Simulation summary

- CaGeSi in R3m: PBE ΘD (elastic) 410.5 K
- LuAlGa2O6 in Cm: MACE-MPA-0 (machine-learned potential) (remark: doubtful) ΘD (elastic) 499.4 K
- RbKPtCl6 in F-43m: PET-OMat-S (machine-learned potential) ΘD (elastic) 146.8 K
- In2GaAl2Sb5 in Imm2: PET-MAD-S 1.6+D3(BJ) (machine-learned potential) ΘD (elastic) 228.5 K
- TaV3O8 in C2/m: CHGNet 0.3.0 (machine-learned potential) ΘD (elastic) 475.3 K
- TiGeN2O in Cc: PBEsol ΘD (elastic) 437.0 K
- Ba2SrCaTi4O12 in I4/mmm: LDA ΘD (elastic) 661.0 K
- Ba3SrZr4O12 in Im-3m: rigid-ion Morse (force field) ΘD (elastic) 559.4 K
- Sn8Ge4Pb3Si in P3m1: PET-OMAD-S (machine-learned potential) ΘD (elastic) 179.4 K
- HfZrGeSiO8 in I-4: PBE ΘD (elastic) 560.3 K
- L12 AlCu3: r2SCAN ΘD (elastic) 386.3 K
- HfGeSi4N8 in Pm: PET-OMAD-S (machine-learned potential) ΘD (elastic) 482.4 K
- Cs4SnPb3Br12 in Im-3m: PET-OMat-S+D3(BJ) (machine-learned potential) ΘD (elastic) 132.5 K
- zinc-blende SiGe in F-43m: PET-OMAD-S (machine-learned potential) ΘD (elastic) 409.8 K
- Ga2ScN3 in Cm: r2SCAN+D3(BJ) ΘD (elastic) 548.0 K
- BaSrHf2O6 in Fm-3m: MACE-MPA-0 (machine-learned potential) ΘD (elastic) 483.2 K